Simulation summary

YMg$_{3}$Rh (P2$_{1}$/m) by r2SCAN → unscreened intraband plasma energy 3.77 eV, minimum Drude plasma frequency over polarization directions 3.42 eV, energy of the lowest plasmon mode 11.54 eV, plasmonic quality factor −ε$_{1}$/ε$_{2}$ at 633 nm 0.56, solar absorptance α$_{s}$ (opaque) 33 %, daylight transmittance of a 10 nm film 31 %
RhIrB (P21/m) by r2SCAN → unscreened intraband plasma energy 6.12 eV, minimum Drude plasma frequency over polarization directions 4.78 eV, plasmonic quality factor −ε$_{1}$/ε$_{2}$ at 633 nm 0.33, solar absorptance α$_{s}$ (opaque) 34 %, daylight transmittance of a 10 nm film 22 %, width of the energy range where the principal components of Re ε differ in sign 0.00 eV
YNiSn$_{2}$ (Immm) by r2SCAN → unscreened intraband plasma energy 3.81 eV, minimum Drude plasma frequency over polarization directions 2.80 eV, energy of the lowest plasmon mode 14.50 eV, solar absorptance α$_{s}$ (opaque) 46 %, daylight transmittance of a 10 nm film 23 %, width of the energy range where the principal components of Re ε differ in sign 0.00 eV
Ca$_{3}$Pd$_{2}$Zn$_{3}$ (Cmcm) by r2SCAN → unscreened intraband plasma energy 3.74 eV, minimum Drude plasma frequency over polarization directions 2.79 eV, energy of the lowest plasmon mode 11.05 eV, plasmonic quality factor −ε$_{1}$/ε$_{2}$ at 633 nm 0.75, solar absorptance α$_{s}$ (opaque) 31 %, daylight transmittance of a 10 nm film 36 %
Hf$_{2}$RuPd (Fm$\bar{3}$m) by r2SCAN → unscreened intraband plasma energy 5.54 eV, energy of the lowest plasmon mode 12.20 eV, plasmonic quality factor −ε$_{1}$/ε$_{2}$ at 633 nm 0.40, solar absorptance α$_{s}$ (opaque) 41 %, daylight transmittance of a 10 nm film 44 %, interband ε$_{2}$ averaged over 800–2500 nm 34
SrYbCd$_{2}$Bi$_{4}$ (I4mm) by r2SCAN+rVV10 → unscreened intraband plasma energy 3.39 eV, minimum Drude plasma frequency over polarization directions 0.95 eV, energy of the lowest plasmon mode 12.08 eV, solar absorptance α$_{s}$ (opaque) 46 %, daylight transmittance of a 10 nm film 22 %, width of the energy range where the principal components of Re ε differ in sign 0.50 eV
intermetallic SmPd2Ga (Pnma, No. 62) by r2SCAN → unscreened intraband plasma energy 3.30 eV, minimum Drude plasma frequency over polarization directions 2.91 eV, energy of the lowest plasmon mode 12.51 eV, plasmonic quality factor −ε$_{1}$/ε$_{2}$ at 633 nm 0.11, solar absorptance α$_{s}$ (opaque) 43 %, daylight transmittance of a 10 nm film 26 %
Nb5In2 (C2/m) by r2SCAN → unscreened intraband plasma energy 2.82 eV, minimum Drude plasma frequency over polarization directions 2.30 eV, energy of the lowest plasmon mode 18.46 eV, solar absorptance α$_{s}$ (opaque) 41 %, daylight transmittance of a 10 nm film 20 %, width of the energy range where the principal components of Re ε differ in sign 0.00 eV
Ti3TaTe8 (R-3m) by r2SCAN+rVV10 → unscreened intraband plasma energy 2.48 eV, minimum Drude plasma frequency over polarization directions 0.79 eV, energy of the lowest plasmon mode 17.61 eV, solar absorptance α$_{s}$ (opaque) 57 %, daylight transmittance of a 10 nm film 51 %, width of the energy range where the principal components of Re ε differ in sign 0.24 eV
Sc$_{2}$RhGeSi (C2/m) by r2SCAN → unscreened intraband plasma energy 2.60 eV, minimum Drude plasma frequency over polarization directions 2.13 eV, energy of the lowest plasmon mode 17.16 eV, solar absorptance α$_{s}$ (opaque) 50 %, daylight transmittance of a 10 nm film 27 %, width of the energy range where the principal components of Re ε differ in sign 0.00 eV
ScNiRuAl (Pmmm) by r2SCAN → unscreened intraband plasma energy 3.08 eV, minimum Drude plasma frequency over polarization directions 2.87 eV, energy of the lowest plasmon mode 15.81 eV, plasmonic quality factor −ε$_{1}$/ε$_{2}$ at 633 nm 0.12, solar absorptance α$_{s}$ (opaque) 44 %, daylight transmittance of a 10 nm film 29 %
MgCu$_{2}$Al$_{5}$ (Immm) by r2SCAN → unscreened intraband plasma energy 6.60 eV, minimum Drude plasma frequency over polarization directions 5.89 eV, energy of the lowest plasmon mode 15.05 eV, plasmonic quality factor −ε$_{1}$/ε$_{2}$ at 633 nm 0.70, solar absorptance α$_{s}$ (opaque) 23 %, daylight transmittance of a 10 nm film 10 %